crystal & space group & case & method & remark & result \\
\hline
alpha-quartz GeO$_2$ & - & point defect Y$_\text{Ge}$, charge 0, spin 1/2, about C1 symmetry, nucleus: Ge with 4 O at 1.74 Å, 3.69 Å from the atom with the most spin & HSE06 & a lower, rearranged state exists; the sign means little, as η is near 1 & quadrupole coupling eQVzz/h of ⁷³Ge 10.9 MHz; field-gradient asymmetry η 0.95 \\
CoAl & Pm-3m & randomly placed interstitial O atoms, 11.8 per 100 lattice sites, begun with parallel moments & GGA-PBEsol & the interstitials may not be on their most stable site; not fully relaxed & root-mean-square displacement of the atoms from their lattice sites 0.22 Å; largest principal strain against the perfect crystal at equal volume (in any cell, uncertain by up to 2 points) 0.9 %; mean number of Al neighbors of an interstitial 2.5; mean number of Co neighbors of an interstitial 2.1 \\
o-HfO$_2$ & Pca2$_1$ & H$_\text{i}$–Ti$_\text{Hf}$ complex, charge -3, spin 1, about C1 symmetry, nucleus: Hf with 7 O at 2.06 to 2.23 Å, 3.37 Å from the atom with the most spin & HSE06 & the electron may be partly the host's own & net spin on the atom (in its Voronoi cell) 0.007 electrons; net d spin on the atom (in its PAW sphere) 0.007 electrons \\
α-cristobalite SiO2(101) with 4.9 single silanols per nm² & - & C atom (in a molecule with no bond to the surface; bonded to 3 H and C; one of 4 alike) of intact adsorbed Pd(acac)2, coverage 0.61 per nm² & r2SCAN ΔSCF on r2SCAN+rVV10 geometries & its lab check passed, but had no case like this & core-level C 1s binding energy (from the vacuum level of the adsorbate-free surface, calibrated to one measured line) 290.71 eV \\
bilayer of CdI$_2$-prototype CaBr$_2$ with antiparallel layers sliding from the AbC AcB to the AbC BaC stacking & - & sites lettered from the bottom, anions in capitals & LDA & not checked against measurements; the LDA lacks long-range dispersion & interlayer binding energy 6.86 meV/Å² \\
amorphous Ga-Zn oxide (Ga:Zn = 2:1) & - & Ga atom (bonded to 4 O; 3.80 Å from the defect) at an O vacancy (charge 0; the missing O was bonded to 2 Ga and 1 Zn; nearest metals Ga at 1.4 Å, Ga at 1.7 Å, Zn at 2.1 Å, Ga at 3.5 Å and Ga at 3.8 Å) & LAK on r2SCAN geometries & such values missed their lab check; a learned potential made the glass & quadrupole coupling C_Q of ⁷¹Ga -12.3 MHz \\
cubic GaSb & F$\bar{4}$3m & Ga-site Cd at the 90° Sb-core Shockley partial, Burgers vector 1/6⟨112⟩, line along ⟨110⟩, glide plane (111), core structure: glide set, with the double-period reconstruction, one defect per 17.3 Å of line & r²SCAN & - & distance from Cd to its nearest atom (in the bulk, charge -1) 2.75 Å; Löwdin charge of Cd (in the bulk, charge -1) 1.20 e \\
Al$_{0.67}$Sc$_{0.33}$N with dual cation substitution by Zn (8.33%) and Ti (8.33%) in the layered-hexagonal (h-BN-type) phase, layers held planar & - & stress-free, one quasi-random Al24Sc16Ti4Zn4N48 cell & r2SCAN+rVV10 & - & volume per cation site 22.37 Å³; c/a ratio 1.254 \\
calcium-doped wurtzite ZnS (41.7% of cation sites) & - & stress-free, one quasi-random Zn28Ca20S48 cell, single domain & LDA & not checked against measurements; uncertain, as one strain is very soft & piezoelectric constant d33 57.7 pm/V; piezoelectric constant d31 -25.9 pm/V; piezoelectric constant d15 -6.3 pm/V \\
reaction Al(Me-amd)(CH3)2* → Al(Me-amd)(CH3)* + CH3* on Al-terminated NiAl(100) & - & Me-amd: N,N'-dimethylacetamidinate & r2SCAN+rVV10//rev-vdW-DF2 & this method puts whole depositions too far uphill & reaction energy (each species adsorbed separately) -0.47 eV \\
self-trapped holes (a peroxide at charge +2) in amorphous Ga-Zn oxide (Ga:Zn = 1:5) & - & - & r²SCAN & a learned potential made the glass; not checked against measurements, and a related check on crystals missed & standard deviation over sites at the top of the valence band of the transition level (+2/0) 0.18 eV; standard deviation over sites at the top of the valence band of the transition level above valence band (+2/0) 0.20 eV \\
β-Si$_3$N$_4$ & P6$_3$/m & Ti$_\text{Si}$–Si$_\text{N}$ complex, charge +3, spin 1, on the N site with 3 Si at a mean 1.74 Å, about Cs symmetry, nucleus: Si with 4 N at 1.72 to 1.78 Å, 3.99 Å from the atom with the most spin, mean of 2 alike & DD-PBE0 on HSE06 geometries & the isotropic part lacks core polarization & isotropic ²⁹Si hyperfine coupling a -4.97 MHz; axial ²⁹Si hyperfine coupling b (A∥ = a + 2b) -0.48 MHz \\
holmium-doped ZrO$_2$, monoclinic P21/c polymorph, 12.5% cation-site substitution, 3.12% of O sites vacant as compensation & - & stress-free, one quasi-random Zr28Ho4O62 cell & LDA & - & mean static permittivity (at fixed strain) 19.0; lowest principal static permittivity (at fixed strain) 16.4; middle principal static permittivity (at fixed strain) 19.4; highest principal static permittivity (at fixed strain) 21.2 \\
cubic MgO & Fm$\bar{3}$m & v$_\text{O}$–B$_\text{Mg}$ complex, charge +2, Cs symmetry, local vibrational mode: the 2nd highest of 4 & r²SCAN & its lab check passed, but had no case like this & isotope shift of the harmonic wavenumber (¹⁰B in place of ¹¹B at the defect's B) 41.1 cm-1 \\
interstitial Si near the interface of Si4O5N2 on Si(001) & - & 0.3 Å into the amorphous Si4O5N2 from interface 1, bonded to 1 N + 3 Si at charge +2, bonded to 1 O + 2 Si at charge -2 & HSE06 & one site in one model; one charge is only metastable; includes a wider rearrangement of the stack; a charge may be bound only by the small cell; this method missed its lab check; includes rebonding & vertical level above valence band of Si (charge -1 to 0) 0.96 eV; relaxation energy after the vertical transition (charge -1 to 0) 1.64 eV; mass-weighted displacement ΔQ between the charge states (0/-1) 15.5 amu^½ Å \\
structurally distorted (100)-oriented cubic TaN with a bare surface & - & Cl atom (bonded to Si, and to Ta of the surface; one of 2 alike) of intact adsorbed SiH2Cl2, coverage 0.65 per nm² & RPBE ΔSCF on r2SCAN+rVV10 geometries & not checked against measurements; the thin slab distorts; the surface is metastable, as it has a lower form; the slab is probably too thin, so it may be 0.4 eV off; at best metastable, as a reacted form is lower & core-level Cl 2p3/2 binding-energy shift (relative to Cl bonded to Si in gaseous SiH2Cl2, after adding the adsorbate-free surface's work function) -3.38 eV \\